Simulation summary

Q: What does r²SCAN+rVV10 give for the reaction Si-C + HBr → Si-Br + H-C of one molecule with one Si-C bond in SiOCN glass (H atomic fraction 11%, model stoichiometry Si40O40N18C10H14) (at one 1.88 Å bond picked as typical, with the attacked Si bonded to 2 O, 1 N and 1 C, and the leaving C to 2 H and 2 Si at angles of 106°, 106° and 129° to the bond, with the molecule beside it, before it reacts) (remark: the glass is a bond-switching model)?
A: The Si–C distance for the scissile bond (attacked to departing atom) is 1.88 Å, the distance from the molecule-derived Br to the attacked Si site is 7.03 Å, the distance between the Br of the molecule and the transferred H is 1.45 Å and the r(leaving C···transferred H) is 5.70 Å.

Task: estimate the r²SCAN+rVV10 result for the reaction Si-C + H2S → Si-SH + H-C of one molecule with one Si-C bond in hydrogenated amorphous silicon carbide (SiC:H) with 42% H (modelled as Si40C44H60) (at one 1.89 Å bond picked for a low product, with the attacked Si bonded to 4 C, and the leaving C to 1 H and 3 Si at angles of 84°, 113° and 116° to the bond, in the product) (remark: the glass is a bond-switching model).
Answer: Si–C distance for the scissile bond (attacked to departing atom) 3.45 Å, distance from the molecule-derived S to the attacked Si site 2.18 Å, distance between the S of the molecule and the transferred H 2.61 Å and r(leaving C···transferred H) 1.09 Å

Task: estimate the r²SCAN+rVV10 result for the reaction Si-C + H2S → Si-SH + H-C of one molecule with one Si-C bond in Si32C16O48H32 model of organosilicate glass (SiCOH) in which one bridge in four is CH2 (at one 1.9 Å bond picked for a low product, with the attacked Si bonded to 1 O and 3 C, and the leaving C to 2 H and 2 Si at angles of 108°, 109° and 117° to the bond, with the molecule beside it, before it reacts) (remark: the glass is a bond-switching model).
Answer: Si–C distance for the scissile bond (attacked to departing atom) 1.89 Å, distance from the molecule-derived S to the attacked Si site 4.92 Å, distance between the S of the molecule and the transferred H 1.34 Å and r(leaving C···transferred H) 5.42 Å